Calculations on V_O + N near the interface of a-Al2O3 on a-InGaZnO4 (depth in a-InGaZnO4 = 0.7 Å, relative to interface 2) with r2SCAN (remark: one site in one model; not checked against measurements) yield an E_bind of N (isolated-atom reference, positive = stable against loss of the atom), same charge +1 with and without the atom of 5.15 eV and an E_bind of N (isolated-atom reference, positive = stable against loss of the atom), same charge 0 with and without the atom of 5.12 eV.
Calculations on C on Si's site next to interstitial K in alpha-quartz SiO2 (P3221) (charge +1, C1 symmetry, local vibrational mode: the 3rd highest of 4, in a phonon gap) with r2SCAN (remark: its lab check passed, but had no case like this; may depend on the cell's size and k-points) yield a change in harmonic wavenumber when the defect's carbon-12 atom is replaced by carbon-13 of -5.2 cm⁻¹.
Calculations on vacancy-compensated Mg-doped Pca2₁ Hf0.5Zr0.5O2, Mg on 3.12% of cation sites and vacancies on 1.56% of O sites ((111) epitaxial film, biaxial strain of +3%, alloy modelled by one Zr16Hf15MgO63 SQS, spatially uniform switching by oxygen transit through the metal planes, via Pbcm) with r2SCAN+rVV10 (remark: not checked against measurements) yield an energy barrier for polarization reversal of 161.4 meV per formula unit, an energy of the switched state referenced to the as-built state, dopants staying on the same sites of -3.6 meV per formula unit, a c-axis spontaneous polarization, half the polarization change on switching of 73.5 μC/cm² and an out-of-plane spontaneous polarisation of 41.3 μC/cm².
Calculations on S on an interstitial site at the Shockley partial with a 30° angle between Burgers vector and dislocation line in Si (Fd-3m) (Burgers vector 1/6⟨112⟩, line along ⟨110⟩, glide plane (111), core structure: glide set, with its core atoms paired along the line, one defect per 15.4 Å of line) with r2SCAN yield a shortest interatomic distance from S in the bulk crystal (charge state 0) of 2.1 Å, a Lowdin charge of S, bulk defect in charge state 0 of -0.22 e and a relaxation volume Ω_rel in the bulk for charge state 0 of 18.8 Å³.